Calculated properties

PBE+D3 gives Ca2SiCO6 in R32 a ΔE_mix vs. R-3c CaCO3 and R-3c CaSiO3 of 26.83 meV per atom.